Computed values

titanium rhodium nickel boride (Ti<sub>2</sub>Rh<sub>4</sub>Ni<sub>2</sub>B) (I4/mmm) by MACE-MPA-0 (machine-learned potential) -> softest optical mode frequency at q = 0 (negative if unstable) 87.45 cm⁻¹